With ωB97M-V//ωB97X-D3(BJ), we obtain for the encounter complex for gas-phase conversion of RhCl(CO)2 and GeH4 into RhH(CO)2 and GeH3Cl by ligand exchange (multiplicity = 1) (remark: not checked against measurements) a H_rel (298 K, separated reactants as zero) of -75.0 kJ mol⁻¹.
With PW6B95-D3(BJ)//ωB97X-D3(BJ), we obtain for the product complex for the gas-phase ligand-exchange reaction NiCl2 + SiH2I2 → NiClI + SiH2ClI (spin triplet) (remark: not checked against measurements) a H_rel (298 K, separated reactants as zero) of -80.2 kJ mol⁻¹.
With PW6B95-D3(BJ)//ωB97X-D3(BJ), we obtain for the encounter complex for gas-phase conversion of RuCl2(CO)3 and Al(CH3)3 into Ru(CH3)Cl(CO)3 and Al(CH3)2Cl by ligand exchange (multiplicity = 1) (remark: not checked against measurements) a H_rel (298 K, separated reactants as zero) of -53.2 kJ mol⁻¹.
With PBE0-D3(BJ)//ωB97X-D3(BJ), we obtain for the reactant complex of the gas-phase protolysis Pt(CH3)CpCl2 + HCl → PtCpCl3 + CH4 (multiplicity = 1) (remark: not checked against measurements) a H_rel (298 K, separated reactants as zero) of -36.3 kJ mol⁻¹.
Calculations on the product complex of the gas-phase ligand exchange BHBr2 + BH3 → BH2Br + BH2Br (multiplicity = 1) with PW6B95-D3(BJ)//ωB97X-D3(BJ) (remark: not checked against measurements) yield a H_rel (298 K, separated reactants as zero) of -112.4 kJ mol⁻¹.
With PW6B95-D3(BJ)//ωB97X-D3(BJ), we obtain for an intermediate of the gas-phase oxidative addition Cu(hfac) + SiH2Cl2 → Cu(SiH2Cl)(hfac)Cl (singlet, with both the old and the new bonds; hfac: hexafluoroacetylacetonate) (remark: not checked against measurements) a H_rel (298 K, separated reactants as zero) of -69.9 kJ mol⁻¹.
Calculations on the reactant complex of the gas-phase insertion PtCl2(CO)2 + SiHCl → Pt(SiHCl2)Cl(CO)2 (singlet) with ωB97M-V//ωB97X-D3(BJ) (remark: not checked against measurements) yield a H_rel (298 K, separated reactants as zero) of -53.2 kJ mol⁻¹.
With PW6B95-D3(BJ)//ωB97X-D3(BJ), we obtain for the reactant complex of the gas-phase protolysis W(OH)F5 + H2O → W(OH)2F4 + HF (singlet) (remark: not checked against measurements) a H_rel (298 K, separated reactants as zero) of -42.7 kJ mol⁻¹.
With r2SCAN-D4//ωB97X-D3(BJ), we obtain for the reactant complex of the gas-phase ligand exchange Ta((CH3)3CN)(N(CH3)2)3 + BH3 → TaH((CH3)3CN)(N(CH3)2)2 + BH2N(CH3)2 (multiplicity = 1) (remark: not checked against measurements) a H_rel (298 K, separated reactants as zero) of -179.3 kJ mol⁻¹.
Calculations on the reactant complex of the gas-phase ligand exchange Ta(CH3)3Cl2 + Zn(C2H5)2 → Ta(C2H5)(CH3)2Cl2 + Zn(C2H5)(CH3) (singlet) with ωB97M-V//ωB97X-D3(BJ) (remark: not checked against measurements) yield a H_rel (298 K, separated reactants as zero) of -14.1 kJ mol⁻¹.
With PBE0-D3(BJ)//ωB97X-D3(BJ), we obtain for the reactant complex of the gas-phase protolysis TaBr5 + CH3SH → Ta(CH3S)Br4 + HBr (singlet) (remark: not checked against measurements) a H_rel (298 K, separated reactants as zero) of -76.1 kJ mol⁻¹.
With PW6B95-D3(BJ)//ωB97X-D3(BJ), we obtain for the reactant complex of the gas-phase ligand exchange Ta((CH3)3CN)(N(CH3)2)3 + Al(CH3)2Cl → Ta((CH3)3CN)(N(CH3)2)2Cl + Al(N(CH3)2)(CH3)2 (multiplicity = 1) (remark: not checked against measurements) a H_rel (298 K, separated reactants as zero) of -155.5 kJ mol⁻¹.